crystal & symmetry & case & theory & remark & result \\
\hline
Cu5 Fe1 O13 Sc6 & #187 & - & r2SCAN+U & - & D_calc 4.52 g cm⁻³; energy relative to competing phases 13 meV atom⁻¹ \\
YMn3B2 & P6/mmm & - & DFT (r2SCAN) & - & ΔE_f -0.32 eV atom⁻¹ \\
Mo1 O4 Sn2 & #84 & - & r2SCAN+rVV10 & - & ΔE_f -1.72 eV atom⁻¹ \\
Li4Ni3Mn3Nb2O16 & P1 & - & r2SCAN+U & - & D_calc 4.63 g cm⁻³; energy relative to competing phases 45 meV atom⁻¹ \\
C1 Li1 Mn1 & #57 & - & DFT (r2SCAN) & - & D_calc 3.81 g cm⁻³; energy relative to competing phases 60 meV atom⁻¹; cohesive energy E_c 4.17 eV atom⁻¹; N(E_F) 0.08 per eV per atom \\
AgCuZnGeTe4 & I-4 & (123) surface & r2SCAN+rVV10 & - & surface formation energy 0.52 J m-2 \\
MgZr3O4N2 & P1 & (110) surface & DFT (r2SCAN) & - & surface formation energy 1.49 J m-2 \\
Mn1 Ru3 Si6 & #116 & - & DFT (r2SCAN) & - & bulk modulus B 191 GPa \\
Li7 O3 & #164 & - & DFT (r2SCAN) & - & cell volume per atom 9.3 Å³ per atom \\
Sr2YAlO5 & Ima2 & - & DFT (r2SCAN) & - & cell volume per atom 13.5 Å³ per atom \\
CaRu2Se5 & Pmn21 & - & DFT (r2SCAN) & - & magnetic moment 0.00 Bohr magnetons per atom \\
Pt2 Sc1 Ti1 & #63 & - & PET-MAD, harmonic, on a structure that the potential relaxed and DFT didn't & - & frequency of the softest zone-centre optic mode with a machine-learning interatomic potential (negative when imaginary) 42 1/cm; ω_max(Γ) (MLIP, no LO-TO splitting) 257 1/cm; MLIP-predicted frequency of the softest cell-doubling mode (negative for an unstable mode) -64 1/cm; wavenumber of the largest imaginary mode from a machine-learned force field (written as negative, 0 if absent) -64 1/cm; upper limit of the phonon spectrum predicted by an ML potential 293 1/cm \\
YMg3N3 & P63/mmc & - & DFT (r2SCAN) & - & D_calc 3.62 g cm⁻³; energy relative to competing phases 298 meV atom⁻¹; cohesive energy E_c 4.29 eV atom⁻¹ \\
selenospinel CuRh2Se4 & - & - & PBEsol+DMFT at 600 K with a fixed double counting & - & magnetic-ion contribution to the states at the poorer edge of the DMFT gap (0 if there is no gap or a wide band sets it) 0.00 % \\
Cr1 Cu1 Pt3 S5 & #1 & - & r2SCAN+rVV10 & - & calculated E_gap 0.59 eV \\
O6 Rh1 Sb1 Te1 & #2 & - & r2SCAN+rVV10 & - & ΔE_f -1.26 eV atom⁻¹ \\
Sc2MnFeRu2 & Ama2 & - & DFT (r2SCAN) & - & magnetic moment 0.00 Bohr magnetons per atom \\
Al1 Bi1 Sc2 Te5 & #156 & - & r2SCAN+rVV10 & - & cell volume per atom 31.4 Å³ per atom \\
B1 Co2 Ga1 & #38 & - & DFT (r2SCAN) & - & magnetic moment 0.00 Bohr magnetons per atom \\
CuAt & F-43m & - & DFT (r2SCAN) & without spin-orbit coupling & calculated E_gap 0.46 eV \\
N2 Nb1 & #123 & - & DFT (r2SCAN) & - & ΔE_f -0.80 eV atom⁻¹ \\
Cr2 Ga3 Si1 & #99 & - & DFT (r2SCAN) & - & cell volume per atom 14.7 Å³ per atom \\
As1 Li1 Mn1 & #129 & - & DFT (r2SCAN) & - & ΔE_f -0.71 eV atom⁻¹ \\
Ag1 Cs1 F6 & #225 & - & DFT (r2SCAN) & - & D_calc 2.65 g cm⁻³; energy relative to competing phases 50 meV atom⁻¹; cohesive energy E_c 2.56 eV atom⁻¹ \\
B7 Br3 Cl3 Co1 Mn1 Mo4 N7 Ni1 S7 Se1 & #143 & - & r2SCAN+rVV10 & - & cell volume per atom 16.5 Å³ per atom \\
Bi1 Ga1 Se1 Zn1 & #156 & - & r2SCAN+D4 & - & shear modulus G 26 GPa; E-modulus 66 GPa \\
Mg3VO4 & R-3m & - & r2SCAN+DMFT at 600 K, paramagnetic & - & highest DMFT-calculated instantaneous local moment along the quantization axis 2.96 μ_B; maximum persistent local moment μ_loc (one Cartesian component, paramagnetic DMFT) 2.89 μ_B; calculated energy gap of the paramagnetic state from dynamical mean-field theory 3.1 eV \\
AgTiVO5 & Cc & - & DFT (r2SCAN) & - & ΔE_f -2.39 eV atom⁻¹ \\
Mn2 O9 W2 & #15 & - & hybrid DFT (HSE06) & - & calculated minimum direct band gap 2.35 eV \\
Ba1 O5 Zr2 & #65 & - & DFT (r2SCAN) & - & ΔE_f -3.55 eV atom⁻¹ \\
CuHgPCl & Cmmm & - & r2SCAN+rVV10 & - & calculated E_gap 0.00 eV \\
Ge3 K2 Li1 Rb1 Si1 & #31 & - & hybrid DFT (HSE06) & - & calculated minimum direct band gap 2.03 eV; calculated E_g^SOC 1.73 eV \\